Calculated properties

r2SCAN+rVV10 gives SrFeC in P4/nmm a Fe 3d orbital occupancy per atom of 6.8, a mean energy of the filled iron 3d states measured from the Fermi level of -2.67 eV, a C 2p orbital occupancy per atom of 3.6 and a mean energy of the filled carbon 2p states measured from the Fermi level of -4.24 eV.